SnAsSe3 [R3m]
functional: r²SCAN+rVV10
computed bandgap energy: 0.00 eV